DFT results

ωB97M-V/SMD//B3LYP-D4 gives the aqueous cleavage of the Si-N bond of Si(NH2)2(OH)-NHSiH3 (a cluster model of silicon nitride) by acid hydrolysis with H3O⁺ (4 further explicit waters, etchant at 1 mol/L, associative path) (remark: this method missed its lab check) a free energy ΔG of the fourth reaction intermediate referenced to infinitely separated reactants (adduct, 25 °C) of -33.0 kJ/mol, a G_rel of the fifth TS (3 H transfers) at 25 °C, referenced to the free reactants of -4.0 kJ/mol, a ΔG of the fifth intermediate (adduct) vs. separated reactants at 25 °C of -75.1 kJ/mol, a Gibbs energy ΔG of transition state 6 (silicon–nitrogen bond cleavage) at 25 °C referenced to the reactants at infinite separation of -52.6 kJ/mol and a ΔG of the product complex vs. separated reactants (25 °C) of -111.1 kJ/mol.

r2SCAN-D4/SMD//B3LYP-D4 predicts that aqueous Ge–N bond cleavage by H2O in GeF3-NHGe(OH)3 (oxidized Ge nitride surface cluster) (pure water, 3 explicit water molecules added, via the associative pathway) (remark: this method missed its lab check) has a free energy ΔG of the fourth reaction intermediate referenced to infinitely separated reactants (adduct, 25 °C) of -71.9 kJ/mol, a Gibbs free energy of the fifth transition state (Ge–N bond cleavage) relative to the separated reactants at 25 °C of -28.5 kJ/mol and a ΔG of the product complex vs. separated reactants (25 °C) of -85.3 kJ/mol.